Calculated properties

Compound & Case & Method & Remark & Result \\
\hline
H-covered Ge(001)-2×1 & reaction H* + H* → H2(g) (recombinative desorption; both atoms leave one Ge atom) with both atoms from the first of two neighbouring top atoms that aren't dimerised (GeH-H and SnH-H), 2.56 nm² cell & HSE06-D3(BJ)//r2SCAN+rVV10 & r2SCAN+rVV10 missed its lab check on barriers & forward reaction barrier, Ea,fwd 1.73 eV; reverse activation energy from the adsorbed products 0.85 eV \\
otherwise bare Si(001)-2×1 surface with a full top layer of Ge atoms & reaction Si2H6(g) → Si2H5* + H* (dissociative adsorption) at the two atoms of one dimer (bare Ge and bare Ge), periodic surface cell, 2.36 nm² & RPBE//r2SCAN+rVV10 & r2SCAN+rVV10 missed its lab check on barriers & barrier height referenced to the adsorbed state 0.54 eV; transition state energy with respect to the isolated reactants 0.73 eV; barrier for the reverse reaction 1.52 eV; energetic span of the reaction path (largest rise from any state to a later one) 0.73 eV \\
β-Si3N4(0001) with 6.0 × 10¹⁴ NH2/cm² and 6.0 × 10¹⁴ NH/cm² & etch step (*N)2(*NH)SiBr + HF(g) + H2O(g) → (*N)2(*NH)SiF + HBr(g) + H2O(g) (HF replacing Br, with H2O as the proton's relay), supercell cross-section 1.50 nm² & HSE06-D3(BJ)//r2SCAN+rVV10 with a ωB97M-V cluster correction & r2SCAN+rVV10 missed its lab check on barriers; a higher saddle may lie on the way; the saddle covers only part of the step & E_act (adsorbed reactants → TS) 1.64 eV; barrier height relative to the separated reactants 0.55 eV; reverse activation energy relative to the adsorbed products 1.73 eV \\
bare HfO2(-111) in the monoclinic phase & reaction HfCl3* → HfCl2* + Cl* (further dissociation; following HfCl4 → HfCl3* + Cl*; the grafted Hf is bonded to two O of the surface), periodic surface cell, 1.31 nm² & r2SCAN+rVV10 & not checked against measurements & activation barrier from the start of the path 0.56 eV; barrier for the reverse reaction 0.11 eV; energetic span of the reaction path (largest rise from any state to a later one) 0.56 eV \\